First-principles data

Sn2GeZnO4 (Pm), two-dimensional (2D) nanosheet, thickness of 2 layers / r2SCAN+rVV10 / mean nearest-neighbour distance 2.014 Å / out-of-plane distance between the outermost atoms 7.083 Å / average spacing between adjacent layers 4.777 Å
Hf4CN (Cmmm), (100) surface, 11.4 Å film / DFT-PBE / mean nearest-neighbour distance 2.235 Å / vertical distance between the film's topmost and bottommost nuclei 10.35 Å / separation of the closest pair of atoms 2.182 Å
beta-V2O5 (P21/m), sheet, 1 layer / PBE+D3(BJ) / mean nearest-neighbour distance 1.704 Å / out-of-plane distance between the outermost atoms 7.108 Å / unit-cell edge length a 3.549 Å / unit-cell parameter b 6.288 Å
CuSeS (Pca21), (100) surface plane, 12.0 Å thin film / DFT-PBE / mean nearest-neighbour distance 2.284 Å / vertical distance between the film's topmost and bottommost nuclei 10.35 Å / separation of the closest pair of atoms 2.213 Å
Si2CGe (R3m), (11-20) surface plane, 3.4 Å thin film / DFT-PBE / mean nearest-neighbour distance 1.938 Å / vertical distance between the film's topmost and bottommost nuclei 2.944 Å / separation of the closest pair of atoms 1.778 Å
PdNi (R-3m), (11-20) surface plane, 5.3 Å thin film / DFT-PBEsol / mean nearest-neighbour distance 2.459 Å / vertical distance between the film's topmost and bottommost nuclei 4.060 Å / separation of the closest pair of atoms 2.411 Å
Zr2TiN3 (Immm), (001) surface plane, 9.4 Å thin film / DFT-PBEsol / mean nearest-neighbour distance 2.137 Å / vertical distance between the film's topmost and bottommost nuclei 7.629 Å / separation of the closest pair of atoms 2.062 Å
MoAl5 (P6322), (10-10) surface plane, 8.5 Å thin film / DFT-r2SCAN / mean nearest-neighbour distance 2.659 Å / vertical distance between the film's topmost and bottommost nuclei 7.028 Å / separation of the closest pair of atoms 2.596 Å
LuY (R-3m), (10-10) surface plane, 7.0 Å thin film / DFT-PBEsol / mean nearest-neighbour distance 3.277 Å / vertical distance between the film's topmost and bottommost nuclei 5.571 Å / separation of the closest pair of atoms 3.198 Å
TiNbO4 (Cmmm), (100) surface plane, 6.6 Å thin film / DFT-PBEsol / mean nearest-neighbour distance 1.897 Å / vertical distance between the film's topmost and bottommost nuclei 6.231 Å / separation of the closest pair of atoms 1.810 Å
Ge2BiSbTe5 (Cm), (010) surface plane, 12.1 Å thin film / DFT-PBEsol / mean nearest-neighbour distance 2.830 Å / vertical distance between the film's topmost and bottommost nuclei 9.670 Å / separation of the closest pair of atoms 2.746 Å
TlAlBr4 (C2/m), two-dimensional (2D) nanosheet, thickness 1 layer / rev-vdW-DF2 / mean nearest-neighbour distance 2.634 Å / out-of-plane distance between the outermost atoms 3.083 Å / unit-cell edge length a 3.808 Å / unit-cell parameter b 8.134 Å
ordered Sn0.5Si0.5O2 (Cmmm), (010) surface plane, 9.6 Å thin film / DFT (LDA) / mean nearest-neighbour distance 1.836 Å / vertical distance between the film's topmost and bottommost nuclei 8.700 Å / separation of the closest pair of atoms 1.715 Å
1T-tantalum disulfide, two-dimensional (2D) nanosheet, thickness of 2 layers / r2SCAN+D3(BJ) / mean nearest-neighbour distance 2.466 Å / out-of-plane distance between the outermost atoms 8.972 Å / average spacing between adjacent layers 5.934 Å
LiBC5 (Amm2), (010) surface, 11.5 Å film / DFT-PBE / mean nearest-neighbour distance 1.528 Å / vertical distance between the film's topmost and bottommost nuclei 10.27 Å / separation of the closest pair of atoms 1.252 Å
Sc2InAl3N6 (P31m), (10-10) surface plane, 4.9 Å thin film / DFT-PBEsol / mean nearest-neighbour distance 1.900 Å / vertical distance between the film's topmost and bottommost nuclei 3.515 Å / separation of the closest pair of atoms 1.815 Å